[VASP (PBEsol, Makov-Payne)] fourfold-coordinated vacancy adjacent to Nb and Al in HfO2 at Δμ(O) = −1.8 eV: trap depth of the first electron = 1.58 eV, optical detrapping energy of the first captured electron = 2.53 eV, U (correlation energy) = 0.391 eV
[HSE06] zinc-blende BeSe [F-43m]: calculated band gap = 3.49 eV; vs observed: band gap = 4.2 eV
[r2SCAN+rVV10] YInF6 [Pmn21]: electron effective mass m* = 0.62 m_0
[r2SCAN] WB3 [P-3m1]: density ρ = 10.28 g/cm^3, formation energy with respect to competing phases = 19 meV per atom, cohesive energy of the solid = 6.93 eV atom⁻¹, density of states at the Fermi level = 0.08 per eV per atom